Computed values

Q: What does vdW-DF3-opt2 give for Pt4ZnGe2 (space group P4/mmm)?
A: The average DOS within approximately ±0.2 eV of the Fermi level is 0.311 states/eV per atom.

Q: What does DFT-HSE06 give for Y2ZnGa (space group Immm)?
A: The average DOS within approximately ±0.4 eV of the Fermi level is 0.483 states/eV per atom.

Task: estimate the BEEF-vdW result for SrLaF5 (space group C2/c).
Answer: heat of formation -4.18 eV per atom

Task: estimate the rVV10 result for W2STe2Se (space group Cm) (remark: doubtful: it relaxed to a cell whose proportions differ from the given one's by over 8%).
Answer: bulk modulus B 47 GPa

Q: What does HISS give for TaO (space group R-3m) (at 8 GPa)?
A: The calculated electronic band gap is 0.00 eV.

Task: estimate the DFT (LDA) result for Ge2STe (space group R3m) (at 4 GPa).
Answer: V/N 20.5 A^3/atom

Q: What does DFT-PBEsol give for ScCu2Ga4 (space group R-3m)?
A: The lowest zone-centre optic mode frequency (negative when imaginary) is 82.21 1/cm.

Q: What does DFT-r2SCAN give for MgFeO2 (space group I41/amd) (remark: doubtful: the run may have ended in a false, metastable or unconverged electronic or spin state; without LO-TO splitting)?
A: The highest-frequency Γ mode without LO–TO splitting is 488 1/cm.

Q: What does PET-OMAD-S (machine-learned potential) give for MoN (space group P6_3/mmc) (-2.4% biaxial strain in the (10-10) plane)?
A: The E(ε) − E(0) is 22.18 meV/atom and the mean biaxial stress (tension positive) is -15.78 GPa.

Task: estimate the vdW-DF-cx result for wurtzite InP (space group P6_3mc).
Answer: lowest zone-centre optic mode frequency (negative when imaginary) 43.19 1/cm

Task: estimate the DFT-PBEsol result for ScPt6Al (space group P4/mmm).
Answer: average DOS within approximately ±0.2 eV of the Fermi level 0.629 states/eV per atom, polycrystalline shear modulus in the Voigt-Reuss-Hill approximation 98.31 GPa, E_Hill 259.5 GPa, elastic modulus C11 332.0 GPa, elastic modulus C12 192.3 GPa and elastic modulus C13 193.6 GPa

Q: What does DFT-r2SCAN give for SrGaAlTe4 (space group P4/nbm)?
A: The calculated direct gap Eg,dir is 1.132 eV.

Task: estimate the AM05 result for Bi2O2S (space group Pnnm) (at 4 GPa).
Answer: calculated electronic band gap 0.78 eV

Task: estimate the DFT-PBEsol result for GeSi5 (space group I-4m2) (-2.4% uniaxial strain along [001], other dimensions held).
Answer: calculated electronic band gap 0.16 eV

Q: What does AM05 give for La6IrO12 (space group R-3)?
A: The net magnetic moment μ is 0.16 μB per atom.

Task: estimate the DFT-PBEsol result for Ba2ZnWO6 (space group Fm-3m) (+3.6% biaxial strain in the (110) plane, other dimensions held).
Answer: lowest zone-centre optic mode frequency (negative when imaginary) 30.50 1/cm